{"compound": "Pt2CdZn", "space_group": "P4/mmm", "system": "r2SCAN structure", "method": "r2SCAN + spin-orbit coupling", "Sharvin conductance per unit area through the (001) plane [×10¹⁵ S/m²]": 0.700, "Sharvin conductance per unit area through the (100) plane [×10¹⁵ S/m²]": 0.621, "Sharvin conductance per unit area through the (110) plane [×10¹⁵ S/m²]": 0.558, "Sharvin conductance per unit area through the (101) plane [×10¹⁵ S/m²]": 0.608, "Sharvin conductance per unit area through the (111) plane [×10¹⁵ S/m²]": 0.578}
{"compound": "KZrS2", "space_group": "R-3m", "system": "r2SCAN structure", "method": "r2SCAN + spin-orbit coupling", "remark": "the lattice has imaginary phonons at 295 K in one or more functionals", "Sharvin conductance per unit area through the (0001) plane [×10¹⁵ S/m²]": 0.115, "Sharvin conductance per unit area through the (10-10) plane [×10¹⁵ S/m²]": 0.473, "Sharvin conductance per unit area through the (11-20) plane [×10¹⁵ S/m²]": 0.467, "Sharvin conductance per unit area through the (10-11) plane [×10¹⁵ S/m²]": 0.468}
{"compound": "rhombohedral Rb4Au7Sn2", "space_group": "R-3m", "system": "after r2SCAN structural relaxation", "method": "HSE", "Sharvin conductance per unit area through the (0001) plane [×10¹⁵ S/m²]": 0.199, "Sharvin conductance per unit area through the (10-10) plane [×10¹⁵ S/m²]": 0.137, "Sharvin conductance per unit area through the (11-20) plane [×10¹⁵ S/m²]": 0.135, "Sharvin conductance per unit area through the (10-11) plane [×10¹⁵ S/m²]": 0.139}
{"compound": "orthorhombic Mg2Cu", "space_group": "Fddd", "system": "lattice parameters ordered a < b < c", "method": "r2SCAN + spin-orbit coupling", "remark": "not checked against measurements", "Sharvin conductance per unit area through the (111) plane [×10¹⁵ S/m²]": 0.561, "orientation-averaged ballistic conductance per unit area [×10¹⁵ S/m²]": 0.532}
{"compound": "orthorhombic LaZn2", "space_group": "Imma", "system": "at the r2SCAN equilibrium geometry, lattice constants ordered a < c < b", "method": "r²SCAN", "Sharvin conductance per unit area through the (111) plane [×10¹⁵ S/m²]": 0.541}
{"compound": "epsilon-Au3In", "system": "at the r2SCAN equilibrium geometry, lattice constants ordered a < c < b", "method": "r2SCAN + spin-orbit coupling", "Sharvin conductance per unit area through the (001) plane [×10¹⁵ S/m²]": 0.691, "Sharvin conductance per unit area through the (100) plane [×10¹⁵ S/m²]": 0.798, "Sharvin conductance per unit area through the (010) plane [×10¹⁵ S/m²]": 0.758, "Sharvin conductance per unit area through the (110) plane [×10¹⁵ S/m²]": 0.803, "Sharvin conductance per unit area through the (101) plane [×10¹⁵ S/m²]": 0.778, "Sharvin conductance per unit area through the (011) plane [×10¹⁵ S/m²]": 0.731}
{"compound": "Td-TaIrTe4", "system": "crystal structure from r²SCAN, cell edges a, b, c in order of increasing length", "method": "LAK", "remark": "without dispersion, so weakly bound layers or chains may lie too far apart; its Fermi surface is small, so slight doping could change this greatly", "Sharvin conductance per unit area through the (001) plane [×10¹⁵ S/m²]": 0.00892, "Sharvin conductance per unit area through the (100) plane [×10¹⁵ S/m²]": 0.0630, "Sharvin conductance per unit area through the (010) plane [×10¹⁵ S/m²]": 0.00741, "Sharvin conductance per unit area through the (110) plane [×10¹⁵ S/m²]": 0.0604, "Sharvin conductance per unit area through the (101) plane [×10¹⁵ S/m²]": 0.0609, "Sharvin conductance per unit area through the (011) plane [×10¹⁵ S/m²]": 0.00821}
{"compound": "tetragonal Sc2RuIn", "space_group": "P4/mmm", "method": "r2SCAN + spin-orbit coupling", "remark": "not checked against measurements", "Sharvin conductance per unit area through the (001) plane [×10¹⁵ S/m²]": 0.473, "Sharvin conductance per unit area through the (100) plane [×10¹⁵ S/m²]": 0.304, "Sharvin conductance per unit area through the (110) plane [×10¹⁵ S/m²]": 0.341, "Sharvin conductance per unit area through the (101) plane [×10¹⁵ S/m²]": 0.378, "Sharvin conductance per unit area through the (111) plane [×10¹⁵ S/m²]": 0.380, "orientation-averaged ballistic conductance per unit area [×10¹⁵ S/m²]": 0.410}